Cu(111) with 1.1 F per nm² on its terrace, etch step *Cu + *F → CuF(g) (the Cu is an adatom, and takes F from the terrace), 0.88 nm² cell
functional: RPBE//r2SCAN+rVV10
remark: not checked against measurements
activation barrier: 0.10 eV
backward barrier from the adsorbed product state: 0.26 eV
overall activation energy with desorption included, taken as the largest climb from any state to a later one: 1.71 eV

isolated Ru⁰–Te⁰ atom pair, unrestricted formalism, lowest electronic state obtained
functional: scalar-relativistic LDA
remark: unlike r2SCAN's
number of unpaired electrons (n_α − n_β) at r = 1.8 Å: 0.00
number of unpaired electrons (n_α − n_β) at r = 2 Å: 2

reaction HfN* → Hf* + N* on Hf/N-terminated HfN(100)
functional: harmonic transition-state theory on optB88-vdW//rev-vdW-DF2
remark: the same calculation in rev-vdW-DF2 missed its lab check on barriers; the program warned about an electronic state
log10 of the forward rate constant in s⁻¹ at 200 °C: -20.5
log10 of the forward rate constant in s⁻¹ at 300 °C: -14.8
log10 of the forward rate constant in s⁻¹ at 400 °C: -10.7
log10 of the backward rate constant in site⁻¹ s⁻¹ at 300 °C and unit coverages: 11.3

amorphous In2O3, O atom (bonded to 4 In; 3.33 Å from the defect) at interstitial H (charge -1; as H on metal; nearest metals In at 1.7 Å, In at 2.0 Å, In at 3.0 Å, In at 3.1 Å and In at 3.1 Å)
functional: HSE06 on r2SCAN geometries
remark: such values missed their lab check; a learned potential made the glass; usually not the lowest form at this charge; includes a lasting rearrangement of the glass
¹⁷O quadrupolar coupling constant C_Q: -3.78 MHz